formula & symmetry & functional & remark & directionally averaged hole effective mass (harmonic mean) [m_0] \\
\hline
MnNiAs2O6 & R3m & WC & doubtful & 0.591 \\